AgGaSiSe$_{4}$ in P222$_{1}$ was studied in r2SCAN, where its volumetric mass density equals 4.84 g/cm^3, its energy above the lowest-energy combination of other phases equals 6 meV per atom and its atomisation energy per atom equals 3.46 eV atom⁻¹. Experiment gives AgGaSiSe4 (orthorhombic) a density of 5.003 g/cm³ (180 K, calculated from X-ray cell). NbTe in P-6m2 was studied in r2SCAN+rVV10, where its volumetric mass density equals 8.54 g/cm^3, its energy above the lowest-energy combination of other phases equals 277 meV per atom, its atomisation energy per atom equals 4.87 eV atom⁻¹ and its electronic DOS g(E$_{F}$) equals 0.65 per eV per atom. Within r2SCAN+rVV10, K$_{2}$GeCl$_{6}$ in I4/m is found to have a volumetric mass density of 2.69 g/cm^3, an energy above the lowest-energy combination of other phases of -14 meV per atom and an atomisation energy per atom of 3.20 eV atom⁻¹. Within r2SCAN, AgHg$_{3}$Te$_{3}$I in Cm is found to have a volumetric mass density of 7.07 g/cm^3, an energy above the lowest-energy combination of other phases of 31 meV per atom and an atomisation energy per atom of 1.74 eV atom⁻¹. Pb$_{2}$SbCl in P-6m2 was studied in r2SCAN+rVV10, where its volumetric mass density equals 7.44 g/cm^3, its energy above the lowest-energy combination of other phases equals 27 meV per atom, its atomisation energy per atom equals 3.13 eV atom⁻¹ and its electronic DOS g(E$_{F}$) equals 0.04 per eV per atom. Within r2SCAN+rVV10, LiAuSe in Cmme is found to have a volumetric mass density of 7.38 g/cm^3, an energy above the lowest-energy combination of other phases of 64 meV per atom and an atomisation energy per atom of 3.39 eV atom⁻¹. Within r2SCAN+rVV10, BaGaSi in P-6m2 is found to have a volumetric mass density of 4.93 g/cm^3, an energy above the lowest-energy combination of other phases of -11 meV per atom, an atomisation energy per atom of 3.93 eV atom⁻¹ and an electronic DOS g(E$_{F}$) of 0.40 per eV per atom. Within r2SCAN, La$_{4}$RuCuI$_{2}$ in R-3m is found to have a volumetric mass density of 6.28 g/cm^3, an energy above the lowest-energy combination of other phases of 69 meV per atom, an atomisation energy per atom of 4.34 eV atom⁻¹ and an electronic DOS g(E$_{F}$) of 0.56 per eV per atom.